- slab model of the orthorhombic Pca21 Hf0.5Zr0.5O2 (010) surface (free-standing, 6 cation layers), polar axis c, Hf and Zr in alternate planes, 2×1 cell, bare, doped with 2 Y for Hf and 1 O vacancy per 53 Å² cell, dopants in the second cation layer: LDA on r²SCAN+rVV10 geometries (remark: not checked against measurements; includes a move of the O vacancy to the surface) dissolution energy of bixbyite Y2O3 with displaced host cations forming monoclinic HfO2 -0.121 eV per Y, doping-induced change in the vacuum level difference (dopant-side surface minus opposite surface) -0.83 eV